Computed values

Ge–Si bond cleavage in GeH3-SiH3 (a cluster model of SiGe) by HF together with H3O⁺ in aqueous solution, 3 extra explicit H2O, [preassociated etchant] = 1 M, direct route, no adduct
functional: LC-ωPBE-D3(BJ)/SMD//B3LYP-D4
remark: this method missed its lab check
G(reactant complex) − G(separated reactants) at 25 °C: 29.6 kJ/mol
transition-state free energy at 25 °C for germanium–fluorine bond formation, germanium–silicon bond cleavage and 3 hydrogen transfers, referenced to infinitely separated reactants: 199.2 kJ/mol
ΔG of the product complex vs. separated reactants (25 °C): 12.7 kJ/mol

aqueous cleavage of the Si-H bond of SiH(NH2)2-H (a cluster model of hydrogen-rich nitride or polysilazane) by F⁻, 3 extra explicit H2O, [etchant] = 1 M, associative pathway
functional: r2SCAN-D4/SMD//B3LYP-D4
remark: this method missed its lab check
G(reactant complex) − G(separated reactants) at 25 °C: 25.8 kJ/mol
Gibbs energy change at 25 °C on going from the separated reactants to transition state 1 (Si-O formation accompanied by 2 H transfers): 70.2 kJ/mol
G(first intermediate, adduct) − G(separated reactants) at 25 °C: 1.7 kJ/mol
Gibbs free energy of TS2 (Si–F bond formation) relative to the separated reactants at 25 °C: 56.2 kJ/mol
second-intermediate free energy referenced to the free reactants (adduct, 25 °C): 24.2 kJ/mol
Gibbs free energy change from the isolated reactants to transition state 3 (silicon–hydrogen bond scission) at 25 °C: 68.9 kJ/mol

reaction of the F⁻ anion with Hf(OH)F2–OHf(OH)3 (model compound for HfO2) that cleaves the Hf–O linkage in water, 3 additional explicit water molecules, 1 M etchant, pathway in which the metal first binds the incoming group
functional: ωB97M-V/C-PCM//B3LYP-D4
remark: this method missed its lab check; includes the metal's uptake of water; the metal may hold too few waters; forms with a further bridge, which can be much lower, were left out
G(reactant complex) − G(separated reactants) at 25 °C: -151.0 kJ/mol
Gibbs free energy of the first transition state (Hf-F bond formation) relative to the separated reactants at 25 °C: -136.2 kJ/mol
ΔG(INT) relative to isolated reactants (bond unbroken, new metal-bound group other than H₂O, T = 25 °C): -237.1 kJ/mol
ΔG_TS2 relative to the free reactants (Hf-O breaking, T = 25 °C): -150.2 kJ/mol
ΔG of the product complex vs. separated reactants (25 °C): -173.2 kJ/mol

aqueous oxidation of the Si-B bond of SiH2(OH)-BH3⁻ (a cluster model of boron-doped silicon) by H2SO5, nonconcerted oxidation, 3 additional explicit H₂O, 1 M preformed etchant complex
functional: LC-ωPBE-D3(BJ)/SMD//B3LYP-D4
remark: this method missed its lab check
G(reactant complex) − G(separated reactants) at 25 °C: 8.9 kJ/mol
Gibbs free energy change from the isolated reactants to the first transition state, which involves hydrogen transfer, at 25 °C: 65.5 kJ/mol
ΔG for forming the first intermediate from the separated reactants at 25 °C, prior to bond cleavage: -13.6 kJ/mol
ΔG‡ of TS2 (Si–O bond making with H transfer, 25 °C) measured from the separated reactants: -2.4 kJ/mol
second-intermediate free energy referenced to the free reactants (adduct, 25 °C): -3.4 kJ/mol
relative Gibbs energy of intermediate 3 (adduct, 25 °C, separated reactants = 0): -2.5 kJ/mol

the aqueous cleavage of the Si-O bond of Si(CH3)F2-OSiH3 (a cluster model of a low-k organosilicate) by HF2⁻, 3 further explicit waters, etchant at 1 mol/L, associative path
functional: ωB97M-V/SMD//B3LYP-D4
remark: this method missed its lab check
G(reactant complex) − G(separated reactants) at 25 °C: 27.7 kJ/mol
Gibbs free energy of the first transition state (Si-F bond formation) relative to the separated reactants at 25 °C: 37.3 kJ/mol
G(first intermediate, adduct) − G(separated reactants) at 25 °C: 21.4 kJ/mol
second-intermediate free energy referenced to the free reactants (adduct, 25 °C): 34.8 kJ/mol
ΔG of the product complex vs. separated reactants (25 °C): 8.3 kJ/mol

wet-chemical Si-Ge bond oxidation in SiGe (SiH2(OH)-GeH3 cluster) by aqueous H2O2 containing NH3, nonconcerted oxidation, 3 additional explicit H₂O, 1 M preformed etchant complex
functional: r2SCAN-D4/SMD//B3LYP-D4
remark: this method missed its lab check
G(reactant complex) − G(separated reactants) at 25 °C: 8.4 kJ/mol
Gibbs free energy difference ΔG at 25 °C of transition state 1 (Si-O formation accompanied by H transfer) with respect to the sum of the isolated reactants: 26.1 kJ/mol
ΔG of the adduct intermediate with respect to the separate reactants at 25 °C: 17.7 kJ/mol
Gibbs free energy of TS2 (Ge–O bond formation, Si–Ge and O–O bond cleavage, H transfer) relative to the separated reactants at 25 °C: 12.0 kJ/mol
ΔG of the product complex vs. separated reactants (25 °C): -436.8 kJ/mol

aqueous oxidation of the Si-H bond of Si(SiH3)(OH)2-H (a cluster model of silicon) by H2O2 with NH3, nonconcerted oxidation, 3 additional explicit H₂O, 1 M preformed etchant complex
functional: ωB97M-V/C-PCM//B3LYP-D4
remark: this method missed its lab check
G(reactant complex) − G(separated reactants) at 25 °C: 29.2 kJ/mol
Gibbs free energy of the first transition state (Si-O bond formation) relative to the separated reactants at 25 °C: 55.0 kJ/mol
ΔG of the adduct intermediate with respect to the separate reactants at 25 °C: 27.3 kJ/mol
Gibbs free energy of TS2 (H–O formation, Si–H and O–O cleavage, H transfer) relative to the separated reactants at 25 °C: 79.7 kJ/mol
ΔG of the product complex vs. separated reactants (25 °C): -422.4 kJ/mol

H3O⁺-assisted aqueous hydrolysis of the Hf-O bond in the Hf silicate cluster Hf(OSiH3)2(OH)-OSiH3, hydrolysis in 1 M etchant with 3 extra explicit solvent waters
functional: ωB97M-V/C-PCM//B3LYP-D4
remark: this method missed its lab check; includes the metal's uptake of water; the metal may hold too few waters; forms with a further bridge, which can be much lower, were left out
G(reactant complex) − G(separated reactants) at 25 °C: -77.6 kJ/mol
Gibbs free energy of activation for Hf–O bond cleavage at 25 °C relative to the separated reactants: -28.5 kJ/mol
ΔG of the product complex vs. separated reactants (25 °C): -38.8 kJ/mol

the aqueous cleavage of the Si-As bond of SiH2(OH)-AsH2 (a cluster model of arsenic-doped silicon) by NH2O⁻, 3 further explicit waters, etchant at 1 mol/L, associative path
functional: LC-ωPBE-D3(BJ)/SMD//B3LYP-D4
remark: this method missed its lab check
G(reactant complex) − G(separated reactants) at 25 °C: -15.8 kJ/mol
Gibbs free energy of the first transition state (Si-O bond formation) relative to the separated reactants at 25 °C: 18.1 kJ/mol
G(first intermediate, adduct) − G(separated reactants) at 25 °C: -9.4 kJ/mol
free energy of intermediate 2, with the bond cleaved and a new group on the centre, relative to the isolated reactants at 25 °C: -20.0 kJ/mol
Gibbs free energy change at 25 °C from the isolated reactants to the third transition state (transfer of hydrogen): -10.4 kJ/mol
ΔG of the product complex vs. separated reactants (25 °C): -67.3 kJ/mol

splitting of the Ge-Ge bond by HF under aqueous conditions in the GeH2(GeH3)-GeH3 cluster representing germanium, 4 extra explicit H2O, [etchant] = 1 M, direct route, no adduct
functional: LC-ωPBE-D3(BJ)/SMD//B3LYP-D4
remark: this method missed its lab check
G(reactant complex) − G(separated reactants) at 25 °C: 25.8 kJ/mol
ΔG of the product complex vs. separated reactants (25 °C): 39.6 kJ/mol

aqueous cleavage of the Ge-Si bond of Ge(OH)2-Si on an edge of a ten-atom cage cut from silicon and capped with H, as on a (100) face, with Si elsewhere (a cluster model of SiGe) by HF2⁻, 3 extra explicit H2O, [etchant] = 1 M, associative pathway
functional: LC-ωPBE-D3(BJ)/SMD//B3LYP-D4
remark: this method missed its lab check
G(reactant complex) − G(separated reactants) at 25 °C: 19.8 kJ/mol
Gibbs free energy of the first transition state (Ge-F bond formation) relative to the separated reactants at 25 °C: 51.7 kJ/mol
G(first intermediate, adduct) − G(separated reactants) at 25 °C: 41.0 kJ/mol
ΔG_TS2 relative to the free reactants (Ge-Si breaking, T = 25 °C): 128.9 kJ/mol
free energy of intermediate 2, with the bond cleaved and a new group on the centre, relative to the isolated reactants at 25 °C: 121.5 kJ/mol
Gibbs energy ΔG of transition state 3 (involving 3 hydrogen transfers) at 25 °C referenced to the reactants at infinite separation: 136.8 kJ/mol

Si–N bond cleavage in SiF3-NHCH3 (a cluster model of SiCN) by HF together with H3O⁺ in aqueous solution, explicit solvation by 3 extra waters, 1 molar etchant in preassociated form, associative channel
functional: r2SCAN-D4/SMD//B3LYP-D4
remark: this method missed its lab check
G(reactant complex) − G(separated reactants) at 25 °C: 31.5 kJ/mol
G(first intermediate, adduct) − G(separated reactants) at 25 °C: -31.7 kJ/mol
second-intermediate free energy referenced to the free reactants (adduct, 25 °C): -76.5 kJ/mol
ΔG(TS3, Si–N cleavage + H transfer) vs. separated reactants at 25 °C: -2.3 kJ/mol
ΔG of the product complex vs. separated reactants (25 °C): -113.7 kJ/mol